formula & symmetry & functional & Im ε_inter at ħω = 3 eV & Im ε_inter at ħω = 5 eV \\
\hline
Sc2RuAl & Fm-3m, #225 & DFT (r2SCAN) & 16 & 7.8 \\